[RPBE//r2SCAN+rVV10] N-covered Ir(111) at a coverage of 5.2 N atoms/nm², starting from the clean surface, removal of one surface atom as Ir(g), surface unit cell of 0.76 nm² (remark: not checked against measurements; an upper bound): lowest removal energy found among the sites, with any ligands supplied by the surface = 7.57 eV
[HSE06-D3//r2SCAN+rVV10] CN adsorbed on α-cristobalite SiO2(101) with 4.9 single silanols per nm², coverage 0.61 per nm², reacted: CHNO (with OH from the surface, on Si) (remark: the same calculation in r2SCAN+rVV10 missed its lab check; other products may be lower): E_ads for reactive adsorption from the gas phase (negative if exothermic) = -1.88 eV
[r2SCAN+rVV10] SiMe3Cl adsorbed on hydroxylated monoclinic ZrO2(-111), with 4.5 bridging OH per nm², 0.75 intact molecules per nm² (remark: not checked against measurements; at best metastable, as a reacted form is lower in r2SCAN+rVV10): E_ads (negative for stable adsorption) = -0.68 eV
[transition-state theory with Eckart tunneling on PW6B95-D3(BJ)//ωB97X-D3(BJ)] bimolecular gas-phase abstraction step H + PtCl2(CO)2 → PtCl(CO)2 + HCl (remark: not checked against measurements; in ωB97M-V at 300 °C it's limited by collisions, so only an upper bound; overstated, as the saddle lies below the reactants; strong spin-orbit coupling is left out): decadic logarithm of the reaction rate constant in cm³ per molecule per second at 100 °C in the high-pressure limit = -8.7, decadic logarithm of the reaction rate constant in cm³ per molecule per second at 200 °C in the high-pressure limit = -8.6, decadic logarithm of the reaction rate constant in cm³ per molecule per second at 300 °C in the high-pressure limit = -8.6, decadic logarithm of the reaction rate constant in cm³ per molecule per second at 400 °C in the high-pressure limit = -8.5
[RPBE-D3//r2SCAN+rVV10] Zr(NEtMe)4 adsorbed on β-Si3N4(0001) with 6.0 F and 6.0 NH per nm², 0.67 intact molecules per nm² (remark: not checked against measurements): E_ads (negative for stable adsorption) = -0.72 eV
[harmonic transition-state theory on r2SCAN+rVV10//rev-vdW-DF2] H transfer from NH3* to iPr-amd* to form HiPr-amd* and NH2* on Cu(111), HiPr-amd: N,N'-diisopropylacetamidine, iPr-amd: N,N'-diisopropylacetamidinate (remark: the same calculation in rev-vdW-DF2 missed its lab check on barriers): log₁₀(k_1/s⁻¹), forward step, per site with θ = 1 for each adsorbed reactant, T = 200 °C = 3.3, log₁₀(k_1/s⁻¹), forward step, per site with θ = 1 for each adsorbed reactant, T = 300 °C = 4.7, log₁₀(k_1/s⁻¹), forward step, per site with θ = 1 for each adsorbed reactant, T = 400 °C = 5.7, log10 of the reverse rate constant in s⁻¹ at 300 °C, per site at unit coverages = 8.9
[HSE06 ΔSCF on r2SCAN+rVV10 geometries] bare a-InGaZnO4, surface Ga atom (bonded to 4 O, and to O of the adsorbate; 1.6 Å below the adsorbate-free surface's top heavy atom) beside reacted H2O (split into OH (on Ga and In) and H (on O)), coverage = 0.86/nm2 (remark: its lab check passed, but had no case like this; one small patch, and a learned potential made the glass; other products may be lower): ΔE_B(Ga 2p3/2) relative to the substrate line = 1.08 eV
[r²SCAN] rutile GeO2 [P4_2/mnm, no. 136], F_O center, ground-state structure at each charge state q (remark: not checked against measurements): relaxation volume in charge state +1 with the Fermi level at the valence band maximum = 1.7 Å^3, relaxation volume of the defect with charge +1, electron chemical potential at the CBM = 10.0 Å^3, gradient of formation energy against tensile biaxial strain, (001) plane, charge +1, p-type limit (E_F at VBM) = -34 meV/%, dE^f/dε under [100] uniaxial tension, charge state +1, E_F = E_V = -9 meV/%
[PW6B95-D3(BJ)//ωB97X-D3(BJ)] protonolysis reaction ZnCl2(g) + H2O2(g) → Zn(OOH)Cl(g) + HCl(g): ΔH of reaction at 298 K = 91.4 kJ/mol
[r2SCAN on PBEsol geometries] Mo [Im-3m], interstitial Cl at the 1/2⟨111⟩ 71° mixed dislocation, Burgers vector 1/2⟨111⟩, line along ⟨111⟩, glide plane (110), one defect per 8.1 Å of line (remark: this method missed its lab check in other metals): segregation energy to the dislocation, sign chosen so that positive means attraction = 5.00 eV
[PBEsol (partly with r2SCAN force constants) + T-matrix and Boltzmann transport] beta-Ga2O3, Ti_Ga center, direction-averaged, octahedral Ga position, defect charge +1, N_defect = 1 x 10^20 cm^-3, carrier scattering of phonons omitted (remark: the same calculation in r2SCAN missed its lab check on dopants that give free carriers; the change in the bonds probably reaches beyond the atoms calculated): κ_L (300 K, defect mass perturbation only) = 16.8 W m⁻¹ K⁻¹
[r²SCAN] vacant Ga site holding 3 added H near the interface between amorphous Al2O3 and the amorphous InGaZnO4 beneath it, 0.4 Å into the a-InGaZnO4 from interface 1 (remark: one site in one model; one charge is only metastable; the same calculation in HSE06 missed its lab check): thermodynamic transition level ε(+1/0) relative to the valence band maximum of amorphous InGaZnO4 = -0.13 eV